Calculated properties

According to r2SCAN+rVV10, FrYTe4 (P4/nbm) has a formation energy of -1.11 eV/atom.